Simulation summary

amorphous In-Ga-Zn oxide (In:Ga:Zn = 4:1:1), O atom (bonded to 2 In and 1 Ga at 1.84 to 2.17 Å), defect-free, quenched sample 2
functional: LAK on r2SCAN geometries
remark: such values missed their lab check; a learned potential made the glass
C_Q (e²qQ/h) of ¹⁷O: -3.64 MHz

β-Ga$_{2}$O$_{3}$(010) prehydroxylated to 5.8 terminal and 5.8 bridging OH per nm² and then modified by exchanging 8.7 OH per nm² for Cl, cell area 1.37 nm²
functional: r2SCAN+rVV10
remark: a rebuilt layer, which a real surface needn't reach; from a provisional projection
pre-modification mean ICOHP of the back bonds to O that survive, at surface Ga that becomes bonded to 1 added Cl: -5.40 eV
mean ICOHP of remaining gallium–oxygen back bonds after the modification at surface Ga attached to 1 added Cl: -5.18 eV

Co/Si-terminated CoSi$_{2}$(110) with adsorbed CH$_{2}$CCHC
functional: rev-vdW-DF2
remark: this method missed its lab check
E$_{form}$ using CH$_{4}$ gas and H$_{2}$ gas as references: 4.67 eV

Ru adatom on free-standing single-layer 1H-MoS$_{2}$ under 4% biaxial tensile strain, with one S vacancy in the top face and one in the bottom face as close as possible
functional: HSE06+rVV10 on r2SCAN+rVV10 geometries
remark: the same calculation in r2SCAN+rVV10 missed its lab check
E$_{b}$ at the lowest-energy site, relative to the free atom (positive = bound): 5.51 eV
transition-state energy relative to the isolated atom, for passage through the sheet: -4.81 eV
energy change from an adatom on the pristine sheet to the most stable site: -2.75 eV
ΔE$_{TS}$ for passing through the sheet (ref. adatom on pristine sheet): -2.04 eV

doubly H-occupied O vacancy in amorphous gallium zinc oxide (Ga/Zn = 1/5)
functional: HSE06 (relaxed in HSE06)
remark: a learned potential made the glass; not checked against measurements
site-to-site standard deviation of the H incorporation energy into the vacancy from H$_{2}$ gas, per H, q = 0 (empty) and q = 0 (filled), E$_{F}$ at the CBM: 0.30 eV
site-to-site standard deviation of the H incorporation energy into the vacancy from H$_{2}$ gas, per H, q = +2 (empty) and q = 0 (filled), E$_{F}$ at the CBM: 0.39 eV

gas-phase reaction CrO2(NEt2)2 → CrO2(NEt2) + NEt2
functional: a collision-limit estimate on ωB97M-V//PBE0-D3(BJ)
remark: not checked against measurements; unsure, as CCSD(T) disagrees
log10(k∞,max/s⁻¹) at 200 °C: -1.9
log10(k∞,max/s⁻¹) at 300 °C: 2.0
log10(k∞,max/s⁻¹) at 400 °C: 4.8

gaseous PtO3, name: platinum trioxide
functional: r2SCAN-D4//ωB97X-D3(BJ)
remark: not checked against measurements; the double hybrid and the other functionals disagree
ionization energy without geometry relaxation: 10.98 eV

pristine monoclinic ZrO$_{2}$($\bar{1}$11), surface Zr atom (bonded to 6 O, and to Cl of the adsorbate; 1.3 Å below the adsorbate-free surface's top heavy atom) beside reacted HCl (split into Cl (on Zr) and H (on O)), coverage 0.75 × 10¹⁴ cm⁻²
functional: r2SCAN+rVV10
remark: other products may be lower
Zr-O bond length (min): 2.05 Å
longest Zr–O bond: 2.25 Å
Zr(surface)-Cl(adsorbate) bond distance: 2.59 Å

molybdenite (moly disulfide) (space group P6$_{3}$/mmc), Mn$_{i}$ defect
functional: r2SCAN+rVV10
remark: this charge state isn't settled
shortest Mn–S bond length, q = 0: 2.14 Å

gas-phase reaction SiH2Me2 + NH3 → SiHMe2(NH2) + H2
functional: CCSD(T)//PBE0-D3(BJ)
remark: not checked against measurements; the barrier from the reactants' complex may be much higher
one-step activation enthalpy at 298 K relative to the separated reactants: 175.5 kJ mol⁻¹

SnCl4 adsorbed on β-Si3N4(0001) with 6.0 NH2 and 6.0 NH per nm², coverage 0.67 per nm², intact
functional: r2SCAN+rVV10
surface deformation energy: 0.78 eV
deformation energy of the adsorbate: 1.60 eV
adsorbate-slab interaction energy, excluding deformation energies: -3.55 eV
ΔE$_{c}$,nl on adsorption (nonlocal dispersion term): -0.43 eV
ΔE$_{ZPE}$ on adsorption: 0.02 eV
highest harmonic ν̃ of the adsorbate: 364 1/cm

the gas-phase dissociative ionization e⁻ + ReO3(NH2) → ReO3⁺ + NH2 + 2 e⁻
functional: r2SCAN-D4//ωB97X-D3(BJ)
remark: not checked against measurements
thermochemical reaction threshold ΔE(0 K): 14.50 eV

indium gallium zinc oxide (InGaZnO$_{4}$) (space group P2/m), N$_{O}$-Al$_{Ga}$, Ga and Zn ordered in rows, charge +2, spin 1/2, on the O site with 2 Ga and 2 Zn at a mean 1.99 Å, about Cs symmetry, nucleus: In with 6 O at 2.13 to 2.23 Å, 3.02 Å from the atom with the most spin
functional: HSE06
remark: the isotropic part lacks core polarization
A(¹¹⁵In) principal value (smallest in magnitude): -24.8 MHz
A(¹¹⁵In) principal value (second largest in magnitude): -25.4 MHz
principal ¹¹⁵In hyperfine coupling constant of largest magnitude: -27.3 MHz

α-cristobalite SiO2(101) with 4.9 single silanols per nm², band of the antisymmetric Mo-Cl stretch of Cl bonded to Mo (the higher in wavenumber of 2 such; one mode per cell) at the reacting site before the step O-MoCl4* + NH3 → O-MoCl3(NH2)* + HCl (earlier: MoCl5 binds at O-H and loses Cl as HCl), 1.6 nm² cell
functional: PBEsol
remark: not checked against measurements
out-of-plane IR intensity per cell: 0.2 km/mol

clean ruthenium (0001) surface, HfCl4 adsorbed on a full inhibitor layer of butanal (bound by butanal → C4H7O* + ½ H2; 3.8 per nm²), less one molecule per cell,, 1.57 nm² surface unit cell, gas-phase pressure of 10 Pa
functional: transition-state theory on optB88-vdW//r2SCAN+rVV10
remark: not checked against measurements; the inhibitors move aside, over an unknown barrier; with estimated vibrations
log10 of the equilibrium fractional coverage of the molecular (non-dissociated) precursor state at 250 °C, ignoring its reactions: 0.0

ZrO$_{2}$ in the tetragonal P42/nmc phase with 9.38% titanium substitution on the cation sublattice, fully relaxed, single Zr$_{29}$Ti$_{3}$O$_{64}$ SQS
functional: r2SCAN+rVV10
effective coordination number of Ti: 4.3
average first-shell bond length of Ti: 1.886 Å
effective coordination number of Zr: 6.5
average first-shell bond length of Zr: 2.145 Å
effective coordination number of O: 3.1
average first-shell bond length of O: 2.114 Å